Calculated properties

compound  symmetry  case  theory  remark  result
Hf2SrBaO6  R3  -  LDA  -  volume per atom 14.7 A^3/atom
La3NOS2  C2/m  +1.5% shear strain between [100] and [010]  r²SCAN+D4  -  calculated smallest direct gap 2.280 eV
TlBaSe6I  P-6m2  -  PBEsol  -  calculated band gap 0.00 eV
KFrCl2  R-3m  -  HSE06  -  calculated band gap 5.76 eV
Ti2SrC2  I4/mmm  on the lattice of SrMn2C2  PBEsol  doubtful: it relaxed to a cell whose proportions differ from the given one's by over 8%; without LO-TO splitting  ω_max(Γ) 664 1/cm
ZrHfSbN  P-6m2  -  LAK  -  formation energy -1.03 eV atom⁻¹
Ca3NBi  P63/mmc  -  HSE06  -  theoretical density 4.544 g/cc; mean nearest-neighbour distance 2.574 Å; a-axis lattice constant 6.946 Å; c 6.004 Å; average of the 12 shortest interatomic distances from the Bi site 3.602 Å
NbHfC2  R-3m  +3% biaxial strain in the (11-20) plane  PBEsol  -  calculated band gap 0.00 eV